According to r²SCAN ΔSCF on r²SCAN+rVV10 geometries, a surface Ga atom (bonded to 3 O, and to O of the adsorbate; 1.2 Å below the adsorbate-free surface's top heavy atom) beside reacted MeOH (split into CH3O (on Ga) and H (on O)) on a-InGaZnO4 with OH coverage of 6.9 nm⁻² (adsorption density 0.86 nm⁻²) (remark: its lab check passed, but had no case like this; one small patch, and a learned potential made the glass; the surface is metastable, as it has a lower form; other products may be lower) has a core-level Ga 2p3/2 binding-energy shift (relative to the substrate's own line) of 0.36 eV, an initial-state part of the Ga 2p3/2 shift (relative to the substrate's own line) of -0.09 eV and a final-state (screening) part of the Ga 2p3/2 shift (relative to the substrate's own line) of 0.45 eV.